Formula  Symmetry  System  Theory  Result  experiment
CaMg$_{3}$Cu  #65  (130) facet  DFT (r2SCAN)  γ$_{surf}$ 0.82 J/m^2  -
RbCO$_{2}$N$_{4}$  #15  -  hybrid DFT (HSE06)  calculated minimum direct band gap 2.38 eV; calculated energy gap including spin-orbit interaction 2.38 eV  -
LuFe2BC  Cmcm  -  DFT (r2SCAN)  largest atomic magnetic moment 1.87 μ_B; μ$_{0M}$ 0.00 T; magnitude of the spin polarization at the Fermi level 0.00 %; E(lowest non-FM order) − E(FM) -99 meV per magnetic atom  -
AgGe$_{2}$As$_{3}$  #9  -  r²SCAN+rVV10  atomic volume 23.6 Å3/atom  -
LuThIr4  F-43m  -  DFT (r2SCAN)  transport spin polarization (negative if minority spins dominate) 0.00 %; smallest principal plasma frequency 3.48 eV; intraband plasma frequency maximised over crystal directions 3.48 eV; bulk resistivity times mean free path, ρ$_{0λ}$ 14.7 10⁻¹⁶ Ω m²; resistivity × electron MFP, best axis 14.7 10⁻¹⁶ Ω m²; highest ρλ among the transport axes 14.7 10⁻¹⁶ Ω m²  -
InSbTe$_{3}$  #160  -  r²SCAN+rVV10  calculated monolayer E$_{g}$,dir − E$_{g}$ 0.70 eV; depth of the highest occupied state below the vacuum level in an isolated layer 5.21 eV; vacuum potential step across an isolated monolayer 0.48 eV; calculated band gap shift of the free-standing single layer relative to the bulk 0.34 eV; total magnetic moment per area of an isolated single layer 0 μB per nm²  -
Nb$_{6}$OsPd  #139  -  DFT (r2SCAN)  ρ$_{calc}$ 10.46 g/cc; ΔE vs. competing phases 67 meV per atom; E$_{coh}$ per atom 6.54 eV per atom; electronic DOS g(E$_{F}$) 0.76 per eV per atom  -
Bi24IrSb7Se48  Cm  -  r²SCAN+rVV10  magnetic moment per atom 0.00 μB/atom  -
K$_{2}$Te$_{2}$O$_{5}$  #14  -  hybrid DFT (HSE06)  calculated VBM–CBM gap 4.63 eV  -
Mn$_{2}$Ga$_{2}$Sn  #12  -  DFT (r2SCAN)  lowest antisite pair formation energy -0.29 eV  -
ZrIrSi  #62  -  DFT (r2SCAN)  calculated VBM–CBM gap 0.00 eV  band gap 0 eV (C37 (Co2Si type), a metal, no gap)
Be8Si8Sb15N  C2  -  HSEsol  magnetic moment per atom 0.00 μB/atom  -